First-principles data

crystal & system & theory & remark & result \\
\hline
a Ga dangling bond (backed by two As and one O) near the interface of Al2O3 on cation-terminated In0.5Ga0.5As(001) & 0.5 Å into the In0.5Ga0.5As from interface 2, the lower cation-terminated (001) face of In0.5Ga0.5As against Al2O3, total charge 0, reaction: among the atoms of Ga-H + H′2, a step that breaks In-H and H-H and forms Ga-H, In-O and H-H & r²SCAN+rVV10 & one path at one site in one model; the reactants have a lower arrangement; not checked against measurements & energy of the initial state with respect to a lone neutral passivated site and a free H$_{2}$ molecule 0.55 eV \\
an N dangling bond (backed by two Si) near the interface of nitrided SiO2 on Si0.75Ge0.25(110) strained to Si & 0.3 Å into the amorphous SiO2 from interface 2, total charge 0, reaction: N-H + H′2 → N-H′ + HH′ & r2SCAN & one path at one site in one model; the same calculation in HSE06 missed its lab check & energy of the initial state with respect to a lone neutral passivated site and a free H$_{2}$ molecule 0.30 eV; E(TS) w.r.t. isolated passivated site (q = 0) + gas-phase H$_{2}$ 3.53 eV; ΔE of the final state (reference: passivated site alone at q = 0 and free H$_{2}$) 0.30 eV \\
Ga3≡N• dangling bond near the SiO$_{2}$/polar GaN interfaces & 0.9 Å into the GaN from interface 2, the N face, (000-1), of GaN against SiO2, total charge 0, reaction: N-H + H′2 → N-H′ + HH′ & HSE06 & one path at one site in one model; an end point may not be fully relaxed; not checked against measurements & energy of the initial state with respect to a lone neutral passivated site and a free H$_{2}$ molecule 0.04 eV; E(TS) w.r.t. isolated passivated site (q = 0) + gas-phase H$_{2}$ 2.52 eV; ΔE of the final state (reference: passivated site alone at q = 0 and free H$_{2}$) 0.04 eV \\